HSE06 gives monoclinic CoCrTe4 (space group P2/m) a calculated Eg of 0.00 eV. HSE06 gives monoclinic AlZrBr7 (space group Pc) a calculated Eg of 4.22 eV. HSE06 gives AcPtI (space group P-3m1) a calculated Eg of 0.95 eV. HSE06 gives orthorhombic Ba2SnN2 (space group Cmce) a calculated Eg of 0.00 eV. r²SCAN+rVV10 gives monoclinic Tl2NpCl4F2 (space group C2/m) a calculated Eg of 1.79 eV. HSE06 predicts that hexagonal MnMoN2 (space group P63/mmc) has a calculated Eg of 1.25 eV. HSE06 gives C5H15NO6P2 (space group P-1) a calculated Eg of 7.97 eV. r2SCAN predicts that orthorhombic BaRu2O6 (space group Pbam) has a calculated Eg of 0.45 eV. r2SCAN gives tetragonal La2AgAu3Al4 (space group P-4m2) a calculated Eg of 0.00 eV. HSE06 gives MgV2O4 (space group C2/c) a calculated Eg of 2.63 eV. HSE06 predicts that orthorhombic LaGeF (space group Cmcm) has a calculated Eg of 0.00 eV. HSE06 predicts that AmP3O9 (space group C2221) has a calculated Eg of 3.61 eV. r2SCAN predicts that monoclinic LiHoW2O8 (space group P2/c) (remark: 4f levels left out) has a calculated Eg of 4.03 eV. HSE06 predicts that monoclinic Tb2DyYN4 (space group P2/m) (remark: 4f levels left out) has a calculated Eg of 0.88 eV. HSE06 gives cubic RhPtSb (space group F-43m) a calculated Eg of 0.00 eV. HSE06 gives orthorhombic Sc2O2S (space group Fddd) a calculated Eg of 3.73 eV.